Q: What does PET-OMat-S (machine-learned potential) give for ordered CuIn0.5Al0.5S2 [I-42m]?
A: The lowest q = 0 optical phonon frequency ν_opt (minus sign if imaginary) is 69.41 cm⁻¹.

Task: estimate the PBEsol result for ZnGeP2 [P-4m2].
Answer: lowest q = 0 optical phonon frequency ν_opt (minus sign if imaginary) 91.97 cm⁻¹, Tr(κL)/3 at room temperature 52.04 W/m-K, 300 K lattice thermal conductivity (LTC) transverse to the c axis 54.66 W/m-K, κph ∥ c at room temperature 46.79 W/m-K and isotopically pure lattice thermal conductivity κ_pure at room temperature, averaged over x, y and z 60.59 W/m-K
Experimentally, ZnGeP2 (I-42d) has a thermal conductivity of 35 W/(m K) (single crystal, in the basal plane). Experimentally, ZnGeP2 (chalcopyrite, I-42d) has a thermal conductivity of 0.35 W/(cm K) (single crystal) and a thermal conductivity of 36 W/(m K) (single crystal, along c).

Task: estimate the PET-MAD-S 1.6 (machine-learned potential) result for Ta2W4Mo [R-3m] (-0.8% uniaxial strain along [0001]).
Answer: lowest q = 0 optical phonon frequency ν_opt (minus sign if imaginary) 115.7 cm⁻¹

Q: What does PET-OMat-S (machine-learned potential) give for ZrZnO3 [R-3]?
A: The lowest q = 0 optical phonon frequency ν_opt (minus sign if imaginary) is 112.4 cm⁻¹, the Tr(κL)/3 at room temperature is 3.257 W/m-K, the 300 K lattice thermal conductivity (LTC) transverse to the c axis is 3.487 W/m-K, the κph ∥ c at room temperature is 2.797 W/m-K and the isotopically pure lattice thermal conductivity κ_pure at room temperature, averaged over x, y and z is 3.273 W/m-K.